Zn₇S₆Te (space group R3m), neutral Te on the Zn site (Te_{Zn}) (site 7 of 7), 42-atom cell by r²SCAN+D3(BJ) -> calculated largest energy gap near the Fermi level 0.639 eV, calculated electronic gap between occupied and empty levels 0.639 eV
AlPt₁₃Pd₂ (space group Amm2), middle pair by BEEF-vdW (remark: doubtful: it includes the strain energy of another functional's geometry) -> energy change ΔE on forming the pair from isolated defects 0.315 eV